{"formula": "TiGeSi(110)", "sg": "F222, orthorhombic", "case": "8.5 Å film", "xc": "MACE-MPA-0 (machine-learned potential)", "surface energy γ [J/m^2]": 1.93}
{"formula": "Bi2Sb2SeSTe4", "sg": "Cm", "xc": "PBE+D3(BJ)", "lattice parameter a [Å]": 19.59, "b lattice parameter [Å]": 4.231, "c-axis lattice parameter [Å]": 7.330, "crystal density [g cm⁻³]": 7.068, "average nearest-neighbor distance [Å]": 2.951, "lattice parameter β (conventional cell) [degrees]": 97.17}